SevenNet-0 (machine-learned potential) predicts that Sn2CdPbTe4 [I4/mmm] has a compression modulus of 40 GPa.

MACE-MPA-0 (machine-learned potential) predicts that Nb4B2GeSe [P-6m2] has a compression modulus of 148 GPa.

GGA-PBEsol predicts that TiTa2Mo [Immm] has a compression modulus of 192 GPa.

r²SCAN predicts that CaPb3O4 [Cmmm] has a compression modulus of 102 GPa.

PET-OMat-S (machine-learned potential) predicts that Pd3Ir [Pm-3m] (with the lattice vectors of IrRh3) has a compression modulus of 276 GPa.

r²SCAN predicts that ZnCu4Zr [F-43m] has a compression modulus of 148 GPa.

LDA+SOC predicts that Ca2KCsP2 [P4mm] has a compression modulus of 28 GPa.

r²SCAN predicts that ScNaTe2 [R-3m] (with the lattice vectors of NaLuTe2) has a compression modulus of 27 GPa.

PET-MAD-S 1.6 (machine-learned potential) gives Cu3Ga2 [P-3m1] a compression modulus of 111 GPa.

EAM (force field) gives Al5CuNi2Co2 [P2/m] a compression modulus of 99 GPa.

GGA-PBEsol predicts that Ga2Li3Ni3 [Pmmm] has a compression modulus of 96 GPa.

PET-OMat-S (machine-learned potential) predicts that Ga2Ta5C3 [R-3m] has a compression modulus of 205 GPa.

MEAM (force field) predicts that NiCo2Fe5 [R3m] has a compression modulus of 194 GPa.

r2SCAN+rVV10 predicts that ReWNb2S8 [Pmm2] (with the lattice vectors of Nb2WReSe8) has a compression modulus of 27 GPa.

SevenNet-l3i5 (machine-learned potential) gives SrHOI [C2/m] a compression modulus of 21 GPa.

r²SCAN predicts that PdFe8Pt3 [P2/m] has a compression modulus of 192 GPa.

PET-OMat-S (machine-learned potential) gives Zr2NiSi2 [Immm] a compression modulus of 139 GPa.

r2SCAN+rVV10 gives Pb2As2S3Po2 [P-3m1] a compression modulus of 44 GPa.

PET-OMAD-S (machine-learned potential) gives Al3N2As [I-4m2] a compression modulus of 136 GPa.

GGA-PBEsol predicts that IrTi3 [Immm] has a compression modulus of 174 GPa.

MACE-MPA-0 (machine-learned potential) gives PtCr2WP [P4/mmm] a compression modulus of 156 GPa.

r²SCAN predicts that YZrPt2 [P4/mmm] has a compression modulus of 135 GPa.

GGA-PBEsol gives Al3In2As4Sb [Imm2] a compression modulus of 61 GPa.

PET-OMat-S (machine-learned potential) predicts that InSbS2 [C2/m] has a compression modulus of 32 GPa.

PET-OMat-S (machine-learned potential) predicts that CrNa3I6 [P-31c] has a compression modulus of 12 GPa.

r²SCAN gives Al6C3N2 [R-3m] a compression modulus of 177 GPa.

PET-OMat-S (machine-learned potential) gives Chevrel-phase Mo3Te4 a compression modulus of 37 GPa.

PET-OMAD-S (machine-learned potential) gives ZnPb3Se2Te2 [Pmm2] a compression modulus of 34 GPa.

MACE-MPA-0 (machine-learned potential) gives Fe4ZrHf [P-3m1] a compression modulus of 157 GPa.

MACE-MPA-0 (machine-learned potential) gives Ni2Pt2GeSi3 [Pm] a compression modulus of 159 GPa.

PET-OMat-S (machine-learned potential) predicts that Hg2Mg3S4Se [I-4m2] has a compression modulus of 51 GPa.

GGA-PBEsol gives PbSbAsO6 [P312] (on the lattice of BaSbAsO6) a compression modulus of 83 GPa.